DFT results

Fe2 Ni1 Pt6 [#69] | r²SCAN | bulk modulus 240 GPa
Ni5 Rh2 V2 [#2] | r²SCAN | reflectivity for light of wavelength 450 nm 69 % | reflectivity for light of wavelength 550 nm 69 % | reflectivity for light of wavelength 633 nm 68 % | reflectivity for light of wavelength 650 nm 68 %